Computed values

We ran MACE-MPA-0 (machine-learned potential) on monoclinic HfTa2Nb2C5(0 0 1) surface (space group C2/m, No. 12) (10.0 Å film) and found that its surface energy γ is 2.44 J m-2.
We ran r2SCAN on the point defect Zn_{V} in L10 VIr (space group P4/mmm, No. 123) (1 in 16) and found that its lattice parameter a is 2.746 Å, its c-axis length is 3.620 Å, its average distance from the dopant site to its 12 nearest neighbors is 2.704 Å and its ΔV_atom/V_atom is -0.007 %.
We ran r2SCAN on the point defect S_{i}^× in orthorhombic Sc3AsS2 (space group Immm, No. 71) (30-atom cell) and found that its mean density of states in a window of roughly ±0.4 eV centred on E_F is 0.422 states/eV per atom.
When the point defect S_{As} (site 1 of 2) in orthorhombic In4NAs3 (space group Amm2, No. 38) (1 in 12) is calculated with r2SCAN, the mean density of states in a window of roughly ±0.4 eV centred on E_F is 0.092 states/eV per atom.
When the point defect Mn_{i}^× in trigonal TlMnAsI6 (space group P312, No. 149) (27-atom cell) is calculated with r2SCAN, the M_tot per cell is 20 Bohr magnetons and the maximum site-projected spin moment is 4.613 Bohr magnetons.
When a neutral Sn vacancy (next to 4 Ge) in Sn4Ge3Si3 (space group Cm) (30-atom cell, from the pure elements) is calculated with TM (remark: doubtful: it includes the strain energy of another functional's geometry), the energy of formation is 0.23 eV.
When CdBr2 (space group R-3m) is calculated with LDA, the mean atomic volume is 26.6 Å³/atom.
We ran PBEsol on tetragonal IrRh3Co4Al8 (space group P4/mmm, No. 123) and found that its calculated E_gap is 0.00 eV.
When the point defect V_{W}^× (next to 6 Mo and 2 Nb) in orthorhombic NbW6Mo5 (space group Immm, No. 71) (24-atom cell) is calculated with r2SCAN, the mean density of states in a window of roughly ±0.4 eV centred on E_F is 0.543 states/eV per atom.
When tetragonal Ca2Cu4Ga3Si (space group P-4m2, No. 115) is calculated with HSE06, the K_0 is 63 GPa.
When rhombohedral Hf2ZrN2(11-20) surface (space group R3m, No. 160) (8.0 Å film) is calculated with HSE06, the workfunction is 3.41 eV.
When the point defect Pb_{Ag} (site 2 of 2) in triclinic Ba2Ag2Se3 (space group P-1, No. 2) (1 in 8) is calculated with MACE-MPA-0 (machine-learned potential), the energy of substitution is 0.55 eV.
We ran MACE-MPA-0+D3(BJ) (machine-learned potential) on the point defect Te_{S} (site 4 of 7) in trigonal Mg2Zn6S7Se (space group P3m1, No. 156) (1 in 21) and found that its energy of substitution is 1.18 eV.
When a neutral Ga vacancy (site 2 of 3) in In4Ga3AlP8 (space group Pm) (32-atom cell) is calculated with r2SCAN (remark: doubtful: the moment doesn't fit the electron count, so bands are partly filled on this k-mesh), the M_tot per cell is 0.841 Bohr magnetons and the maximum site-projected spin moment is 0.145 Bohr magnetons.
We ran HSEsol on monoclinic LiSeAsS(0 1 0) surface (space group Cm, No. 8) (7.9 Å film) and found that its ionization potential is 5.69 eV.
We ran PET-OMat-S (machine-learned potential) on Zn substituting for Al (site 4 of 4) in WMoPtAl9 (space group P312) (1 in 27) and found that its energy of substitution is 0.19 eV.
When tetragonal SrCoSi(1 0 0) surface (space group P4/nmm, No. 129) (5.8 Å film) is calculated with r2SCAN+rVV10, the workfunction is 2.71 eV.
We ran TPSS on triclinic Li3Hg2In3Se6S2 (space group P1, No. 1) and found that its calculated E_gap is 1.16 eV.
We ran rev-vdW-DF2 on the point defect N_{C}^× in monoclinic HfTi4C2N3 (space group C2/m, No. 12) (30-atom cell, from the pure elements) (remark: doubtful: it includes the strain energy of another functional's geometry) and found that its energy of formation is -1.83 eV.
We ran rigid-ion Morse (force field) on Ti5SiO12 (space group P1) and found that its K_0 is 31 GPa.
When VOBr2I (space group C2/m) is calculated with r2SCAN+D3(BJ), the density is 4.758 g/cc, the mean NN distance is 2.215 Å, the lattice parameter a is 13.48 Å, the unit cell dimension b is 3.589 Å, the c-axis length is 11.53 Å and the β (conventional cell) is 117.8 deg.
When trigonal Sn2NiF6(10-10) surface (space group P-3, No. 147) (5.1 Å film) is calculated with HSE03, the maximum site-projected spin moment is 1.790 Bohr magnetons.
We ran HSE06 on the (0001) surface of CrRh2 (space group P63/mmc) (6.4 Å film) (remark: doubtful: the k-mesh, or the interpolation on it, may be too coarse) and found that its workfunction is 4.81 eV.
We ran HSE06 on AcAuAsH (space group P3m1) and found that its calculated largest spacing between adjacent energy levels near the Fermi level is 0.492 eV and its calculated electronic gap between occupied and empty levels is 0.492 eV.
When orthorhombic Rh3Ni2Pt2 (space group Cmcm, No. 63) is calculated with LDA (remark: doubtful: it includes the strain energy of another functional's geometry), the ΔE_mix vs. I4/mmm Rh3Ni4 and I4/mmm Rh3Pt4 is -30.36 meV atom⁻¹.
We ran PET-MAD-S 1.6 (machine-learned potential) on tetragonal Sc3Pd2(1 0 0) surface (space group P4/mbm, No. 127) (7.3 Å film) and found that its surface energy γ is 1.55 J m-2.
We ran WC on orthorhombic CuCrO4 (space group Cmcm, No. 63) and found that its mean density of states in a window of roughly ±0.4 eV centred on E_F is 0.422 states/eV per atom, its spin polarization P close to the Fermi level is -48.79 % and its maximum site-projected spin moment is 0.568 Bohr magnetons.
When tetragonal IrCu8 (space group I4/mmm, No. 139) is calculated with PBEsol, the mean density of states in a window of roughly ±0.2 eV centred on E_F is 0.467 states/eV per atom.
When CuAsSe2 (space group Pna21) is calculated with HSE06, the calculated E_gap is 0.65 eV.
We ran PBEsol on the point defect Sb_{P} (site 3 of 3) in tetragonal Ca2AgCu3P4 (space group P-4m2, No. 115) (12.5% Sb) (remark: doubtful) and found that its optical extinction coefficient at a wavelength of 589 nm is 2.117.
When a neutral In vacancy in ScIr2In (space group Fm-3m) (32-atom cell, from the pure elements) is calculated with r2SCAN+SOC, the energy of formation is 3.51 eV.
We ran r2SCAN on the point defect Fe_{Ni} in Ni2SiO4 spinel (1 in 8) and found that its M_tot per cell is 18 Bohr magnetons and its maximum site-projected spin moment is 3.536 Bohr magnetons.